- CaIrGa<sub>4</sub> (space group Pmma, orthorhombic): r²SCAN quadrupole coupling size (Ir) 30.0 MHz, highest NQR line (Ir) 16.7 MHz
- NiIrSbO<sub>6</sub> (space group P4<sub>2</sub>nm, tetragonal): r2SCAN+U quadrupole coupling size (Ir) 495 MHz, highest NQR line (Ir) 248 MHz
- ZnAu<sub>2</sub>O<sub>4</sub> (space group I4<sub>1</sub>/amd, tetragonal): r²SCAN quadrupole coupling size (Au) 131 MHz, highest NQR line (Au) 65.7 MHz
- Y2CuAu (space group Amm2): r²SCAN quadrupole coupling size (Au) 308 MHz, highest NQR line (Au) 167 MHz
- Ba<sub>8</sub>AuZn<sub>2</sub> (space group C2/m, monoclinic): r²SCAN quadrupole coupling size (Zn) 4.16 MHz, highest NQR line (Zn) 1.21 MHz
- Ba<sub>2</sub>Ir<sub>2</sub>Ge<sub>2</sub>B (space group C2/m, monoclinic): r²SCAN quadrupole coupling size (Ir) 159 MHz, highest NQR line (Ir) 80.0 MHz
- Sr<sub>2</sub>Ir<sub>3</sub>Ge (space group R-3m, rhombohedral): r²SCAN quadrupole coupling size (Ir) 371 MHz, highest NQR line (Ir) 187 MHz
- CoIr<sub>2</sub>Ga<sub>3</sub> (space group P4/mmm, tetragonal): r²SCAN quadrupole coupling size (Ir) 53.0 MHz, highest NQR line (Ir) 26.5 MHz